First-principles data

| compound | space group | system | measured | functional | calculated electronic band gap [eV] |
|---|---|---|---|---|---|
| Ag2CO3 | P21/m | at 12 GPa | Ag2CO3 (monoclinic, P21/m) at ambient pressure: band gap 2.5 eV | rSCAN | 0.93 |
| tetragonal CsRbHgGeSe4 | I-4, No. 82 | - | - | HSE06 | 1.89 |